First-principles data

According to DFT-PBEsol, hexagonal intermetallic Zr₃Ir₂RhIn₃ (P6̄2m) has an average DOS within approximately ±0.2 eV of the Fermi level of 0.527 states/eV per atom, an isotropic shear modulus μ (Hill approximation) of 54.17 GPa, a Hill-averaged Young's modulus of 145.9 GPa, an elastic tensor component C11 of 243.1 GPa, an elastic tensor component C12 of 152.9 GPa and an elastic tensor component C13 of 131.2 GPa.

At the TPSS level, orthorhombic intermetallic PtIrNi₂Al₄ (Pmm2) shows an average DOS within approximately ±0.2 eV of the Fermi level of 0.340 states/eV per atom.

At the DFT-PBEsol level, tetragonal intermetallic Pt₂Rh₃Al₅ (P4/mmm) shows an average DOS within approximately ±0.2 eV of the Fermi level of 0.412 states/eV per atom.

According to DFT-r2SCAN, orthorhombic intermetallic Sr₂AuSn (Amm2) has an average DOS within approximately ±0.2 eV of the Fermi level of 0.686 states/eV per atom, a Fermi velocity averaged over the Fermi surface of 3.391 10⁵ m/s, an isotropic shear modulus μ (Hill approximation) of 15.80 GPa, a Hill-averaged Young's modulus of 41.51 GPa, a νH of 0.313 and an isotropic aggregate VP of 3.058 km s⁻¹.

According to DFT-r2SCAN, monoclinic intermetallic Y₃Ru₂Zn₄ (C2/m) (+2% (001) biaxial strain) has an average DOS within approximately ±0.2 eV of the Fermi level of 0.610 states/eV per atom, an energy difference ΔE with respect to the unstrained lattice of 5.614 meV per atom and a mean in-plane normal stress in the tension-positive convention of 2.294 GPa.

According to WC, Ta4Mo3 (C2/m) (+1% biaxial strain in the (001) plane) has an average DOS within approximately ±0.2 eV of the Fermi level of 0.703 states/eV per atom.

According to DFT-PBEsol, rhombohedral intermetallic Mn₃Fe₂Co₂ (R3m) (+1% (0001) biaxial strain, out-of-plane dimension fixed) has an average DOS within approximately ±0.2 eV of the Fermi level of 1.521 states/eV per atom, an energy difference ΔE with respect to the unstrained lattice of 4.730 meV per atom and a mean in-plane normal stress in the tension-positive convention of 7.296 GPa.

According to DFT-HSE06, cubic intermetallic Hf₃Sn (Pm3̄n) (lattice fixed to that of Nb₃Sn) has an average DOS within approximately ±0.2 eV of the Fermi level of 0.758 states/eV per atom.

At the DFT-PBEsol level, C49 ZrSi₂ (+2% (010) biaxial strain) shows an average DOS within approximately ±0.2 eV of the Fermi level of 0.245 states/eV per atom, an energy difference ΔE with respect to the unstrained lattice of 11.88 meV per atom and a mean in-plane normal stress in the tension-positive convention of 5.683 GPa.

According to DFT (LDA), monoclinic AlB₃N₃As (Pm) has an average DOS within approximately ±0.2 eV of the Fermi level of 0.149 states/eV per atom.

According to DFT-r2SCAN, cubic intermetallic IrSn₂ (Fm3̄m) has an average DOS within approximately ±0.2 eV of the Fermi level of 0.405 states/eV per atom and a Fermi velocity averaged over the Fermi surface of 8.080 10⁵ m/s.

At the optB88-vdW level, orthorhombic TaGeW₂Si₂ (Amm2) shows an average DOS within approximately ±0.2 eV of the Fermi level of 0.543 states/eV per atom.

At the optB88-vdW level, tetragonal intermetallic LaMnTiPb₂ (I4̄m2) (remark: not the ground state; doubtful) shows an average DOS within approximately ±0.2 eV of the Fermi level of 0.880 states/eV per atom, a spin polarization near the Fermi level of -17.59 % and a maximum atom-resolved spin moment of 3.209 μ_B.

At the DFT-PBEsol level, orthorhombic intermetallic Co₂Zn₂CdSn (Amm2) (lattice fixed to that of Co₂Zn₂SnGe) shows an average DOS within approximately ±0.2 eV of the Fermi level of 0.519 states/eV per atom.

According to DFT-HSE06, tetragonal LaSiBi₂ (P4/mmm) (lattice fixed to that of LaGeBi₂) (remark: doubtful) has an average DOS within approximately ±0.2 eV of the Fermi level of 0.480 states/eV per atom and a Fermi velocity averaged over the Fermi surface of 7.940 10⁵ m/s.

According to r²SCAN+rVV10+SOC, 1T-NbS₂ (under an applied pressure of 0.5 GPa) has an average DOS within approximately ±0.2 eV of the Fermi level of 0.604 states/eV per atom and a Fermi velocity averaged over the Fermi surface of 4.489 10⁵ m/s.

At the DFT-r2SCAN level, cubic titanium silicide Ti₃Si (Fm3̄m) shows an average DOS within approximately ±0.2 eV of the Fermi level of 0.513 states/eV per atom, a Fermi velocity averaged over the Fermi surface of 2.776 10⁵ m/s, a spin polarization near the Fermi level of -25.11 %, an isotropic shear modulus μ (Hill approximation) of 55.38 GPa, a Hill-averaged Young's modulus of 146.1 GPa and an elastic tensor component C11 of 175.9 GPa.

At the HISS level, orthorhombic intermetallic VPd₂Au (Cmcm) (remark: not the ground state) shows an average DOS within approximately ±0.2 eV of the Fermi level of 0.273 states/eV per atom, a spin polarization near the Fermi level of 19.94 % and a maximum atom-resolved spin moment of 2.542 μ_B.

At the DFT-PBEsol level, monoclinic intermetallic Co₂Cu₃Fe₃ (Pm) shows an average DOS within approximately ±0.2 eV of the Fermi level of 0.806 states/eV per atom, a spin polarization near the Fermi level of -58.78 % and a maximum atom-resolved spin moment of 2.558 μ_B.

At the DFT-r2SCAN level, tetragonal Ag₃Ba₂Se₂S₂ (I4/mmm) shows an average DOS within approximately ±0.2 eV of the Fermi level of 0.219 states/eV per atom.

At the DFT-r2SCAN level, rhombohedral GeSc₂Se₂Te₂ (R3̄m) shows an average DOS within approximately ±0.2 eV of the Fermi level of 0.702 states/eV per atom.

According to DFT-HSE06, orthorhombic intermetallic Cr₃Au₅ (Cmmm) (remark: not the ground state) has an average DOS within approximately ±0.2 eV of the Fermi level of 0.281 states/eV per atom, a spin polarization near the Fermi level of -2.63 % and a maximum atom-resolved spin moment of 4.186 μ_B.

According to optB86b-vdW+SOC, tetragonal intermetallic CoCuAl₂ (P4/mmm) has an average DOS within approximately ±0.2 eV of the Fermi level of 0.432 states/eV per atom, a maximum atom-resolved spin moment of 0.401 μ_B and a max. abs. orbital moment on a single atom of 0.018 μ_B.

According to v2-sregTM, cubic chromium cobalt sulfide CrCo₃S₄ (P4̄3m) (+2% (001) biaxial strain) (remark: doubtful: the average over energy may be far from the value at the Fermi level itself, and can even change the other way) has an average DOS within approximately ±0.2 eV of the Fermi level of 0.905 states/eV per atom.